Simulation summary

Task: estimate the r2SCAN result for interstitial C (C_{i}) in Ni2Al3 in P-3m1 (secondary low-energy site, 5-fold Al coordination of C, distorted Ni sublattice, 0.71 Å off the nearest ideal Ni site).
Answer: d_min(C-Al) 1.96 Å